Simulation summary

amorphous InGaZnO4, O atom (bonded to 2 In and 1 Ga; 2.87 Å from the defect) at an O vacancy holding one H (charge -1; as H on metal; the missing O was bonded to 1 In and 3 Ga; nearest metals Ga at 2.0 Å, Ga at 2.2 Å, Ga at 2.5 Å, In at 2.5 Å and In at 2.9 Å) | LAK on r²SCAN geometries (remark: such values missed their lab check; a learned potential made the glass; metals trap two of the electrons, and in HSE06 such forms are almost never as stable as charge +1) | C_Q (e²qQ/h) of ¹⁷O 5.17 MHz